* TaCu (P4/nmm), (101) surface, 10.4 Å film: AM05 workfunction 4.2 eV
* MnAlSi (Pnma), (010) face, 4.5 Å film: DFT-PBEsol (remark: doubtful) workfunction 4.4 eV
* MnAl<sub>4</sub> (I4/m), (110) face, 8.8 Å film: DFT-PBEsol workfunction 4.1 eV
* Fe<sub>2</sub>Pd<sub>8</sub>Ag (C2/m), (100) face, 13.2 Å film: DFT-HSE06 workfunction 4.3 eV
* Nb<sub>4</sub>NiInC<sub>2</sub> (P-6m2), (11-20) face, 6.2 Å film: HISS workfunction 3.5 eV
* Hf<sub>2</sub>TiSe<sub>4</sub>Te<sub>2</sub> (C2/m), nanosheet, 1 layer: MS0 workfunction 5.0 eV
* Zr<sub>8</sub>Au (I4/mmm), (101) face, 11.6 Å film: DFT-r2SCAN workfunction 3.5 eV
* Ta<sub>3</sub>Mo<sub>2</sub>Fe (P4/mmm), (110) face, 8.9 Å film: HISS workfunction 4.8 eV
* La<sub>2</sub>AgSi, film with its surfaces parallel to the (010) planes, about 9 Å thick (on the ordered crystal's own axes), with Cu for the outermost Ag: AM05 workfunction 2.3 eV
* Ta2MoGe2Si4 (C2), (001) surface, 6.6 Å film: DFT-PBEsol workfunction 4.2 eV
* BaMg<sub>2</sub>AuAg (I4mm), (100) face, 8.9 Å film: r2SCAN+SOC workfunction 3.2 eV
* Nb<sub>3</sub>B<sub>2</sub> (P4/mbm), (101) face, 7.2 Å film: DFT-PBEsol workfunction 3.8 eV; vs observed: Nb3B2 (P4/mbm): work function = 3.37 eV (298 K)
* La5NiTe2 (Pbam), (010) surface, 12.5 Å film: DFT-r2SCAN workfunction 2.8 eV
* Rh2In5 (C2/m), (100) surface, 13.2 Å film: BEEF-vdW workfunction 4.5 eV
* Cu<sub>4</sub>Al (P-3m1), (10-10) face, 9.1 Å film: DFT-r2SCAN workfunction 4.4 eV
* NbS2 (P-6m2), sheet, 1 layer: HSE06+D3(BJ) workfunction 6.3 eV